Q: What does r²SCAN give for an In atom (bonded to 6 O; to 5 O without the defect; 2.59 Å from the defect) at interstitial H (charge -1; as a hydroxyl; nearest metals Zn at 2.4 Å, Zn at 2.4 Å, In at 2.5 Å, Ga at 2.6 Å and In at 2.6 Å) in amorphous InGaZnO4 (cooled at 270 K/ps) (remark: such values missed their lab check, which had only other elements; a learned potential made the glass; metals trap two of the electrons, and in HSE06 such forms are almost never as stable as charge +1; the sign means little, as η is near 1)?
A: The quadrupole coupling C_Q of ¹¹⁵In is -132 MHz and the field-gradient asymmetry η is 0.98.